Q: What does BLYP give for a (11-20)-oriented MgCd<sub>2</sub>Zn<sub>2</sub>Se<sub>5</sub> surface (space group #160) (film thickness 8.3 Å) (remark: doubtful: it includes the strain energy of another functional's geometry)?
A: The surface energy σ is 0.2 J m⁻².

Q: What does r2SCAN+SOC give for a (10-10)-oriented Ba<sub>2</sub>MgF<sub>6</sub> surface (space group #164) (film thickness 19.9 Å) (remark: doubtful: it includes the strain energy of another functional's geometry)?
A: The surface energy σ is 0.7 J m⁻².

Task: estimate the PET-OMat-S (machine-learned potential) result for a (10-10)-oriented Cs<sub>2</sub>SrMnBr<sub>6</sub> surface (space group #164) (film thickness 6.7 Å).
Answer: surface energy σ 0.0 J m⁻²

Task: estimate the SG4 result for the (11-20) surface of LaScNi2Ga2 (space group P-3m1) (8.5 Å film) (remark: doubtful: it includes the strain energy of another functional's geometry).
Answer: surface energy σ 1.6 J m⁻²

Task: estimate the r2SCAN result for a (100)-oriented CaPdAuGa<sub>2</sub> surface (space group #129) (film thickness 4.2 Å).
Answer: surface energy σ 1.0 J m⁻²

Task: estimate the HSE06 result for a (10-10)-oriented Mo<sub>2</sub>CrRuN<sub>4</sub> surface (space group #164) (film thickness 4.9 Å) (remark: doubtful: it includes the strain energy of another functional's geometry).
Answer: surface energy σ 1.5 J m⁻²

Q: What does PET-MAD-S 1.6 (machine-learned potential) give for a (110)-oriented Cu<sub>4</sub>Zn<sub>4</sub>Al surface (space group #139) (film thickness 11.0 Å)?
A: The surface energy σ is 1.5 J m⁻².

Q: What does HSE06 give for the (100) surface of TiRh2Sn (space group I4/mmm) (8.2 Å film) (remark: doubtful: it includes the strain energy of another functional's geometry)?
A: The surface energy σ is 2.1 J m⁻².

Q: What does r2SCAN give for a (100)-oriented PtNi<sub>4</sub>Cu<sub>4</sub> surface (space group #139) (film thickness 11.4 Å) (remark: doubtful: a missing or small moment may come from starting with too little spin, or none)?
A: The surface energy σ is 2.3 J m⁻².

Q: What does r2SCAN give for a (110)-oriented TiMo<sub>8</sub> surface (space group #139) (film thickness 13.3 Å)?
A: The surface energy σ is 3.0 J m⁻².

Q: What does PBEsol give for a (100)-oriented Hg<sub>2</sub>Zn<sub>3</sub>Te<sub>5</sub> surface (space group #119) (film thickness 6.6 Å)?
A: The surface energy σ is 0.3 J m⁻².

Task: estimate the r2SCAN result for the (1 0 0) face of InGaAl₂P₄ (indium gallium aluminum phosphide) (space group I4̄2m) (thickness t = 11.1 Å).
Answer: surface energy σ 1.2 J m⁻²